Simulation summary

When Ga<sub>5</sub>ZnAg<sub>6</sub> (C2/m) is calculated with HSE06, the calculated bandgap energy is 0.00 eV.
When a neutral sulfur-on-titanium antisite (S<sub>Ti</sub>) in a sheet of TiS<sub>3</sub> (32-atom cell) is calculated with HSE06, the calculated maximum gap around the Fermi energy is 0.527 eV and the calculated occupied-unoccupied gap is 0.527 eV.
When F substituting for O (next to 2 Ti) in Sr3ScTi2O9 (P-3m1) (1 in 18) is calculated with PBEsol, the ΔE<sub>sub</sub> is -3.04 eV.
When a neutral titanium-on-strontium antisite (Ti<sub>Sr</sub>) in Ti<sub>2</sub>PbSrO<sub>6</sub> (C2/m) (40-atom cell, from the pure elements) is calculated with MACE-MPA-0+D3(BJ) (machine-learned potential), the formation energy E<sub>f</sub> is 0.83 eV.
We ran HSE06 on aluminum-site lead (Pb<sub>Al</sub>) (10-fold site) in Al<sub>3</sub>NiRh<sub>2</sub>TiHf<sub>2</sub> (Amm2) (1 in 9) and found that its electronic density of states near the Fermi level (within about 0.4 eV) is 0.240 states/eV per atom.
We ran r2SCAN on the neutral yttrium vacancy (V<sub>Y</sub>) (site 2 of 2) in Ga<sub>12</sub>AgY<sub>3</sub> (P4/mmm) (32-atom cell) and found that its mean radial shift ⟨Δr⟩ of the defect's first neighbours (negative if inward) is -0.181 Å and its displacement d<sub>max</sub> of the most displaced host atom is 0.676 Å.
We ran HSE06 on the (100) surface of CsLiCdTe2 (I-4m2) (11.5 Å film) and found that its surface formation energy is 0.36 J m-2.
We ran HSE06 on the (010) surface of Mg3Zn9Al2 (Immm) (9.5 Å film) and found that its vacuum work function is 4.21 eV.
We ran MACE-MPA-0+D3(BJ) (machine-learned potential) on W<sub>4</sub>S<sub>6</sub>TeSe (Pm) and found that its atomic volume is 18.9 A^3/atom.
When a neutral silver-on-rubidium antisite (Ag<sub>Rb</sub>) in Ag<sub>2</sub>LiRbBr<sub>4</sub> (I222) (32-atom cell) is calculated with MS0, the calculated maximum gap around the Fermi energy is 1.828 eV and the calculated occupied-unoccupied gap is 1.828 eV.
When the (1 1 0) surface of ZnNiRuSc (F-43m) (4.3 Å film) is calculated with HISS, the calculated bandgap energy is 0.00 eV.
We ran r2SCAN on a neutral gallium-on-indium antisite (Ga<sub>In</sub>) (site 2 of 2) in Ga<sub>2</sub>In<sub>3</sub>Sc<sub>3</sub>N<sub>8</sub> (C2/m) (48-atom cell) and found that its mean radial shift ⟨Δr⟩ of the defect's first neighbours (negative if inward) is -0.118 Å and its displacement d<sub>max</sub> of the most displaced host atom is 0.357 Å.
When In<sub>2</sub>PdIrBa (P4/nmm) is calculated with r2SCAN+SOC, the electronic density of states near the Fermi level (within about 0.2 eV) is 0.551 states/eV per atom.
We ran r2SCAN+SOC on Sc4PdNi3 (R-3m) and found that its electronic density of states near the Fermi level (within about 0.4 eV) is 0.653 states/eV per atom.
We ran r2SCAN on a neutral indium interstitial (In<sub>i</sub>) in Al<sub>3</sub>GaInP<sub>5</sub> (Cm) (30-atom cell) and found that its calculated maximum gap around the Fermi energy is 0.313 eV and its calculated occupied-unoccupied gap is 0.000 eV.
When strontium-site lanthanum (La<sub>Sr</sub>) in InPd<sub>4</sub>Sr<sub>2</sub>As<sub>3</sub> (C222) (1 in 6) is calculated with OFR2 (remark: doubtful: it includes the strain energy of another functional's geometry), the ΔE<sub>sub</sub> is -0.83 eV.